crystal  space group  method  result
ScRhPdGa  I-4m2, tetragonal  r2SCAN meta-GGA  average Sc Bader charge 1.59 e; average Rh Bader charge -0.97 e; average Pd Bader charge -0.84 e; average Ga Bader charge 0.22 e
Ti4NbPt5  P4/mmm, tetragonal  r2SCAN meta-GGA  average Ti Bader charge 1.41 e; average Nb Bader charge 1.12 e; average Pt Bader charge -1.35 e
SnSe2  Ibam, orthorhombic  r2SCAN+rVV10  average Sn Bader charge 1.29 e; average Se Bader charge -0.64 e
Ag2Sn3Te4  C2/m  r2SCAN+rVV10  average Ag Bader charge 0.14 e; average Sn Bader charge 0.72 e; average Te Bader charge -0.61 e
Na3V(SO4)3  P-1, triclinic  r2SCAN+U  average Na Bader charge 0.91 e; average V Bader charge 2.07 e; average S Bader charge 4.09 e; average O Bader charge -1.42 e
La6NiIr2Pt  R3, rhombohedral  r2SCAN meta-GGA  average La Bader charge 1.19 e; average Ni Bader charge -1.41 e; average Ir Bader charge -1.97 e; average Pt Bader charge -1.76 e
CaPdF4  I-4m2, tetragonal  r2SCAN meta-GGA  average Ca Bader charge 1.71 e; average Pd Bader charge 1.07 e; average F Bader charge -0.69 e
LaScNi2Ga2  P-3m1  r2SCAN meta-GGA  average La Bader charge 1.47 e; average Sc Bader charge 1.52 e; average Ni Bader charge -0.92 e; average Ga Bader charge -0.57 e
Y4MnZn  P-1  r2SCAN meta-GGA  average Y Bader charge 0.97 e; average Mn Bader charge -1.67 e; average Zn Bader charge -2.20 e
CaMg2Pd2  I4/mmm, tetragonal  r2SCAN meta-GGA  average Ca Bader charge 1.43 e; average Mg Bader charge 1.45 e; average Pd Bader charge -2.16 e
La4Sn2O  P21/m, monoclinic  r2SCAN meta-GGA  average La Bader charge 1.32 e; average Sn Bader charge -1.94 e; average O Bader charge -1.38 e
Ca2LaSbN  P4/mmm, tetragonal  r2SCAN meta-GGA  average Ca Bader charge 1.34 e; average La Bader charge 1.40 e; average Sb Bader charge -2.13 e; average N Bader charge -1.96 e